Calculated properties

[EAM (force field)] CuCo₂ (I4/mmm, no. 139): isotropic shear modulus μ (Hill approximation) = 61.53 GPa, isotropic Young's modulus in the Voigt–Reuss–Hill (VRH) scheme = 162.9 GPa, elastic tensor component C11 = 266.6 GPa, elastic tensor component C12 = 66.97 GPa, elastic tensor component C13 = 130.7 GPa, elastic tensor component C33 = 195.5 GPa
[LDA] GaMoMg₁₄ (Amm2, no. 38), neutral vacant Mg site (site 4 of 7), 32-atom simulation cell, with respect to the elemental phases (remark: doubtful: it includes the strain energy of another functional's geometry): formation enthalpy = 0.82 eV
[r2SCAN+D3(BJ)-ATM] Bi4S3Te3 (P-1), neutral Bi-on-Te antisite (6-fold site), 30-atom cell, from the pure elements (remark: doubtful: it includes the strain energy of another functional's geometry): formation enthalpy = 1.60 eV
[PBEsol] AlGaInSb₃ (P3m1, no. 156), neutral antisite Ga on the Al sublattice, supercell size: 24 atoms: average nearest-neighbor outward relaxation at the defect site = -0.011 Å, largest host-atom relaxation distance = 0.013 Å